r2SCAN predicts that hexagonal Ge1 Hf1 Mn3 Nb1 [P6₃mc] has a ρ of 9.28 g/cc, an energy relative to the most stable decomposition products of 62 meV per atom, a cohesive energy of 4.68 eV/atom and a density of states at the Fermi energy of 0.62 per eV per atom.
r2SCAN predicts that CaGeO₃ wollastonite has a ρ of 3.69 g/cc, an energy relative to the most stable decomposition products of 12 meV per atom and a cohesive energy of 5.42 eV/atom. Measurements on CaGeO3 (P-1) find a density of 3.75 g/cm³ (wollastonite type).